First-principles data

N_Si + H near the Si$_4$O$_5$N$_2$/Si(001) interface (at a depth of 3.9 Å in the Si from interface 1) was studied in HSE06 hybrid DFT (remark: one site in one model), where its net spin moment (charge state 0) equals 0.00 μB.
Within r2SCAN+rVV10//rev-vdW-DF2, Ni(acac)2 adsorbed on Al/Ni-terminated NiAl(110) precovered with 7.3 CH3 per nm² (1.64 nm² cell, acac: acetylacetonate) (remark: a rough estimate, and no saddle) is found to have an energy to press the molecule through the layer, relative to the gas of -0.02 eV.
Within LAK on r2SCAN geometries, an O atom (bonded to 3 Ga; 2.81 Å from the defect) at an O vacancy (charge +2; the missing O was bonded to 3 Ga; nearest metals Ga at 1.8 Å, Ga at 2.0 Å, Ga at 2.3 Å, Ga at 2.5 Å and Ga at 3.2 Å) in amorphous indium-gallium oxide (1:5 In:Ga) (remark: such values missed their lab check; a learned potential made the glass; includes a lasting rearrangement of the glass) is found to have a quadrupole coupling C_Q of ¹⁷O of 6.11 MHz.
Within PBEsol on HSE06 geometries, a complex of Be in an interstitial position and a Fe-on-Ga substitution (Be$_\text{i}$–Fe$_\text{Ga}$) in alpha-gallium nitride (charge +1, spin 2, about Cs symmetry, nucleus: Be with 3 N at 1.65 to 1.77 Å, 1 Fe at 2.24 Å and 4 Ga at 2.27 to 2.61 Å, part of the defect, 2.24 Å from the atom with the most spin) is found to have an isotropic ⁹Be hyperfine coupling a of 0.48 MHz, an axial ⁹Be hyperfine coupling b (A∥ = a + 2b) of -0.74 MHz, a quadrupole coupling eQVzz/h of ⁹Be of 1.63 MHz and a net spin on the atom (in its Voronoi cell) of -0.004 electrons.
The reaction H* + H* → H2(g) (recombinative desorption) at two neighbouring rebonded atoms at a step's foot (Si-H and Ge-H) on otherwise Cl-covered Si(001)-2×1 with rebonded SB steps (4.73 nm² cell) was studied in rev-vdW-DF2//r2SCAN+rVV10 (remark: not checked against measurements), where its reaction energy (to the separated products) equals 1.89 eV, its reaction energy (to the adsorbed products, before desorption) equals 1.79 eV and its desorption energy of the gaseous product equals 0.10 eV.
A Ta atom (in Cl3Ta; bonded to 3 Cl, and to 4 Ta of the surface) of reacted TaCl5 (split into Cl3Ta (on Ta) and 2 × Cl (on Ta)) on clean (110) surface of tantalum (adsorption density 0.81 nm⁻²) was studied in r2SCAN+rVV10 (remark: other products may be lower), where its shortest bond length Ta-Cl equals 2.30 Å, its longest bond length Ta-Cl equals 2.57 Å, its shortest bond length Ta-Ta (to the surface) equals 2.57 Å, its longest bond length Ta-Ta (to the surface) equals 3.21 Å and its height above the adsorbate-free surface's top heavy atom equals 2.1 Å.
Within r2SCAN+rVV10 + harmonic transition-state theory on rescaled r2SCAN geometries and vibrations, diffusion of interstitial N in osmium in #194 (direction of maximum diffusivity [001], in N$_2$ at 1 bar, extrapolated from infinite dilution, compound phases not considered) (remark: the same calculation in r2SCAN missed its lab check on diffusivities; reaching this path from the most stable site may cost more) is found to have a log10 of the permeability in atoms/(m s) (100 °C) of -41.7, a log10 of the permeability in atoms/(m s) (400 °C) of -15.2 and a log10 of the permeability in atoms/(m s) (800 °C) of -2.8.
The reaction PH2C(CH3)3(g) → PHC(CH3)3* + H* (dissociative adsorption; PHC(CH3)3 goes to the In atom and H to the As atom) at two bonded surface atoms (bare In and bare As) on bare InAs(110) surface (1.57 nm² slab cell) was studied in r2SCAN+rVV10, where its Bader charge of the reacting As atom at the transition state equals -0.65 e, its Bader charge of the reacting In atom at the transition state equals 0.80 e, its Bader charge of the reacting P atom at the transition state equals 0.68 e and its Bader charge of the reacting H atom at the transition state equals -0.01 e.
the BH$_2$OC(CF$_3$)(CHC(CF$_3$)(O)) surface species on Rh(100) was studied in optB88-vdW//rev-vdW-DF2 (remark: the same calculation in rev-vdW-DF2 missed its lab check; a lower, chelated state may have been missed; some starts fell apart, so it may be short-lived), where its adsorption energy (negative if bound) equals -2.53 eV and its formation energy (against BH3(g), H2O(g), CH4(g), HF(g) and H2(g)) equals 5.44 eV.
Within TASK on r2SCAN+rVV10 geometries, 2H-MoS$_2$ (space group P63/mmc) with Nb replacing 4.17% of the Mo atoms (7.7×10²⁰ cm⁻³) (layered bulk, neutral dopants in a periodic supercell, undoped r2SCAN+rVV10 lattice parameters, without SOC) (remark: not checked against measurements) is found to have an energy of the conduction valley at K relative to the valley between Γ and K (undoped host) of -0.072 eV and a change on doping in the energy of the conduction valley at K relative to the valley between Γ and K of 0.033 eV.
The reaction C=C + HBr → C(Br)-CH of one molecule with one C=C bond in hydrogenated amorphous carbon (a-C:H) with 36% H (modelled as C96H54) (at one 1.32 Å bond picked as typical, with the attacked C bonded to 3 C, and the double bond's other C to 3 C at angles of 116° and 126° to the bond, with the molecule beside it, before it reacts) was studied in r2SCAN+rVV10 (remark: the glass is a bond-switching model), where its Bader charge of the attacked C equals 0.07 e, its Bader charge of the double bond's other C equals -0.17 e, its Bader charge of the molecule's Br equals -0.28 e and its Bader charge of the transferred H equals 0.22 e.
Within LAK on r2SCAN geometries, an In atom (bonded to 6 O at 2.10 to 2.37 Å) in a-InGaZnO (In:Ga:Zn = 2:1:3) (quenched structure 3, no defects) (remark: such values missed their lab check, which had only other elements; a learned potential made the glass; the sign means little, as η is near 1) is found to have a quadrupole coupling C_Q of ¹¹⁵In of 188 MHz.
Within DFT-LDA, polar Pca2₁ HfO$_2$ with cation-site fractions of 3.12% Sr and 6.25% Ta (zero pressure, one Hf$_{29}$Ta$_2$SrO$_{64}$ SQS) is found to have a mean static permittivity (at fixed strain) of 21.8, a static permittivity along the long axis a (at fixed strain) of 19.7, a static permittivity along b (at fixed strain) of 24.4 and a static permittivity along the polar axis c (at fixed strain) of 21.4.
octafluorocyclobutane adsorbed on bare β-Si3N4(0001) (coverage 0.67 per nm², intact) was studied in r2SCAN+rVV10 (remark: the surface is metastable, as it has a lower form; at best metastable, as a reacted form is lower in r2SCAN+rVV10), where its deformation energy of the surface equals 0.06 eV, its deformation energy of the adsorbate equals 0.15 eV, its interaction energy of the deformed adsorbate and surface equals -0.87 eV and its nonlocal dispersion term of the adsorption energy equals -0.34 eV.
Within DFT (PBEsol), Ru in an interstitial position (Ru$_\text{i}$) in zinc-blende boron arsenide (ground-state configuration along the migration path) (remark: not checked against measurements) is found to have an isotropic principal value of the elastic dipole (positive if it expands the crystal) (charge 0) of 13.1 eV.
Hf on Ga's site in Ga7AlAs8 in F-43m (an ordered alloy, on the 24g site with 4 As neighbours at a mean 2.46 Å, with the pure elements as reservoirs) was studied in HSE06 hybrid DFT (remark: a hybrid suits this metal reservoir poorly; not checked against measurements), where its formation energy with Fermi level in mid gap equals 0.69 eV, its most stable charge with Fermi level in mid gap equals 1 e, its formation energy with Fermi level at valence band top (charge +1) equals -0.06 eV and its formation energy with Fermi level at valence band top (charge 0) equals 1.26 eV.
Within HSE06 on r2SCAN geometries, an O atom (bonded to 3 Ga; 2.65 Å from the defect) at interstitial H (charge -1; as H on metal; nearest metals Ga at 1.5 Å, Ga at 2.5 Å, Ga at 3.0 Å, Ga at 3.1 Å and Ga at 3.3 Å) in amorphous indium-gallium oxide (1:2 In:Ga) (remark: such values missed their lab check; a learned potential made the glass; usually not the lowest form at this charge) is found to have a quadrupole coupling C_Q of ¹⁷O of 6.70 MHz.
An In atom (bonded to 6 O at 2.13 to 2.25 Å) in amorphous-phase In$_2$O$_3$ (quenched structure 6, no defects) was studied in r2SCAN with semicore states (remark: such values missed their lab check, which had only other elements; a learned potential made the glass), where its quadrupole coupling C_Q of ¹¹⁵In equals -172 MHz.
Within r2SCAN meta-GGA, Sn on Ga's site with added H near the interface of amorphous Al2O3 on β-Ga2O3(-201) (2.3 Å into the β-Ga2O3 from interface 1) (remark: one site in one model; its depth differs with its charge; not checked against measurements) is found to have a binding energy (positive if bound) relative to a free H atom (Fermi level at the VBM of β-Ga2O3) of 4.16 eV, a binding energy (positive if bound) relative to a free H atom (Fermi level at mid-gap of β-Ga2O3) of 2.65 eV and a binding energy (positive if bound) relative to a free H atom (Fermi level at the CBM of β-Ga2O3) of 1.14 eV.
Within HSE06 hybrid DFT, interstitial O at the interfaces of SiO$_2$ on both polar surfaces of Al$_{0.25}$Ga$_{0.75}$N (0.4 Å into the amorphous SiO2 from interface 2, the N face, (000-1), of Al0.25Ga0.75N against SiO2, bonded to 1 N + 1 Si at charge +1, bonded to 1 Al + 1 Ga + 1 Si at charge -2) (remark: one site in one model; not converged with the cell's size; this method missed its lab check) is found to have an effective correlation energy U (charge -1) of -1.00 eV.
interstitially dissolved fluorine just under the stepped (211) face of iridium (1.4 F/nm², most stable site at depth ≤ 2.15 Å) was studied in BEEF-vdW on rescaled rev-vdW-DF2 geometries (remark: the same calculation in rev-vdW-DF2 missed its lab check on pure metals; a host atom moved far off its site; metastable, as a structure with a displaced host atom lies lower), where its absorption energy (F taken from gaseous HF minus ½ H2, negative if exothermic) equals 4.60 eV and its energy relative to F on the surface equals 4.97 eV.
An O atom (bonded to 1 In and 3 Zn; 3.79 Å from the defect) at interstitial H (charge -1; as a hydroxyl; nearest metals Zn at 2.4 Å, In at 2.5 Å, Zn at 2.7 Å, In at 2.8 Å and In at 3.0 Å) in amorphous In-Ga-Zn oxide (In:Ga:Zn = 4:1:1) was studied in LAK on r2SCAN geometries (remark: such values missed their lab check; a learned potential made the glass; it may ionize in a larger cell; metals trap two of the electrons, and in HSE06 such forms are almost never as stable as charge +1), where its quadrupole coupling C_Q of ¹⁷O equals 2.97 MHz.
Within TASK, interstitial nitrogen near the interface between amorphous Al$_2$O$_3$ and the underlying amorphous InGaZn$_4$O$_7$ (1.7 Å into amorphous InGaZn$_4$O$_7$ from interface 1, bonded to 1 Al + 2 O at charge +3 and to 1 O + 3 Zn at charge -1) (remark: one site in one model; its depth differs with its charge; the same calculation in HSE06 missed its lab check) is found to have an effective correlation energy U (charge 0) of 0.88 eV.
Within harmonic transition-state theory on optB88-vdW//rev-vdW-DF2, the reaction SiH3N(CH3)2* → N(CH3)2* + SiH3* on Si-terminated TaSi2(10-12) precovered with 3.9 N(CH3)2 per nm² (simulation cell of 1.53 nm² in the surface plane) (remark: the same calculation in rev-vdW-DF2 missed its lab check on clean surfaces' barriers; the barrier may be far too high, as the path may not begin at the reactant's lowest pose; the layer rearranges into a higher form than its reference, and a lower one may exist; a lower path, on which other bonds change too, may exist; may be too fast, as any rise to the separated fragments isn't counted) is found to have a log10 of the reaction probability per collision from the gas (300 °C, if the layer doesn't block it) of -13.1.